{"compound": "orthorhombic BaAl₄O₇", "space_group": "#62", "system": "N_O center, Wyckoff position 8d at (0.19, 0.53, 0.15)", "method": "r²SCAN with HSE06 band edges", "(+3/+2) charge transition level above the VBM [eV]": 0.67, "(+3/+2) charge transition level below the CBM [eV]": 5.37, "(0/-1) charge transition level above the VBM [eV]": 2.45, "(0/-1) charge transition level below the CBM [eV]": 3.58}
{"compound": "α-beryllium iodide", "space_group": "#72", "system": "Al_Be center, assuming phase equilibrium with the bulk decomposition products", "method": "r²SCAN+rVV10 with HSE06 band edges", "defect formation energy with E_F halfway between the VBM and CBM [eV]": 1.04}
{"compound": "trigonal Cd₂SeS", "space_group": "#156", "system": "Seᵢ center, Δμ at the growth limit of lowest defect ΔH_f", "method": "r²SCAN+rVV10 with HSE06 band edges", "formation energy at the VBM for charge state +2 [eV]": 0.94, "formation energy at the VBM for charge state +1 [eV]": 1.07, "formation energy at the VBM for charge state 0 [eV]": 1.53, "formation energy at the VBM for charge state -1 [eV]": 3.98, "formation energy at the VBM for charge state -2 [eV]": 5.38}
{"compound": "rhombohedral La₃YO₆", "space_group": "#148", "system": "N_O center, 18f (0.03, 0.21, 0.41)", "method": "r²SCAN with HSE06 band edges", "emission bandwidth at room temperature for electron capture by a center of charge 0 [eV]": 0.60}
{"compound": "(101̄0)-oriented hexagonal DyPdZn surface", "space_group": "#189", "system": "terminated by DyPdZn over Zn and, on the other side, terminated by Zn over Pd", "method": "r²SCAN", "average surface energy of the two slab faces [J/m2]": 1.32, "azimuthally averaged mean surface stress (tensile > 0) [N/m]": 0.4}
{"compound": "orthorhombic Th₂O(PO₄)₂ (dithorium oxide phosphate)", "space_group": "#64", "system": "F_O center, 4a site, fractional coordinates 0, 0, 0, growth limit where the defect forms most readily", "method": "r²SCAN with HSE06 band edges", "remark": "further charges may be stable", "formation energy at the VBM for charge state +1 [eV]": -3.66, "formation energy at the VBM for charge state 0 [eV]": 2.02}
{"compound": "melilite-type strontium magnesium disilicate", "system": "Vac_Si⁰ center, Si-rich limit", "method": "r²SCAN", "change in total magnetization [μ_B]": 0.0}
{"compound": "trigonal LaGeBO₅ (lanthanum borogermanate)", "space_group": "#144", "system": "Be_B center", "method": "r²SCAN with HSE06 band edges", "zero-phonon line for electron capture in charge state 0 [eV]": 4.48, "Franck–Condon relaxation energy on electron trapping by the 0 charge state [eV]": 1.47, "average phonon energy for electron capture in charge state 0 [meV]": 89, "S (Huang–Rhys, lower bound) for e⁻ capture at q = 0": 16.5, "classical CC-diagram barrier to nonradiative electron trapping by a defect of charge 0 [eV]": 1.54, "peak emission energy E_em for electron capture at charge 0 (if radiative) [eV]": 3.01}
{"compound": "Bi10Te3", "space_group": "R-3m", "system": "(10-11) surface, ending in Bi over Te, Bi, Bi, Bi, Bi, Te, Bi, Bi and Bi", "method": "r²SCAN+rVV10", "E_surf [J/m2]": 0.63}
{"compound": "monoclinic Ag₂Al₂Te₃S", "space_group": "#5", "system": "N_S center, Δμ at the growth limit of lowest defect ΔH_f", "method": "r²SCAN+rVV10 with HSE06 band edges", "formation energy at the VBM for charge state 0 [eV]": 2.95, "formation energy at the VBM for charge state -1 [eV]": 3.02}
{"compound": "MgO", "space_group": "Fm-3m", "system": "F on O's site next to N on O's site", "method": "r²SCAN", "association energy (F_O⁺¹ + N_O⁺¹ → (F_O–N_O)⁺², energy cost of separating the pair) [eV]": -0.37, "association energy (F_O⁺¹ + N_O⁰ → (F_O–N_O)⁺¹, energy cost of separating the pair) [eV]": 0.09, "association energy (F_O⁺¹ + N_O⁻¹ → (F_O–N_O)⁰, energy cost of separating the pair) [eV]": 0.55}
{"compound": "(0001)-oriented hexagonal HoCuAl surface", "space_group": "#189", "system": "terminated by Cu₂Al₃ over Ho₃Cu", "method": "r²SCAN", "vacuum work function [eV]": 4.40}